First-principles data

zinc blende indium phosphide, antisite indium on the phosphorus sublattice, charge +3, spin 1/2, about Cs symmetry, nucleus: In with 4 P at 2.54 to 2.61 Å, 5.8 Å from the atom with the most spin, mean of 2 alike by r2SCAN on HSE06 geometries (remark: this charge is never the stable one; the isotropic part lacks core polarization; in a test radical the isotropic part was over 25% off the all-electron value) -> isotropic ¹¹⁵In hyperfine coupling a 57.9 MHz, axial ¹¹⁵In hyperfine coupling b (A∥ = a + 2b) 9.26 MHz
reaction Al(MeCp)Cl* → Al(MeCp)* + Cl* on Al-terminated D023-ZrAl3(110) by harmonic transition-state theory on RPBE//rev-vdW-DF2 -> log10 of the forward rate constant in s⁻¹ (200 °C) 12.5, log10 of the forward rate constant in s⁻¹ (300 °C) 12.6, log10 of the forward rate constant in s⁻¹ (400 °C) 12.7, log10 of the backward rate constant in s⁻¹ (300 °C, per site at unit coverages) 10.3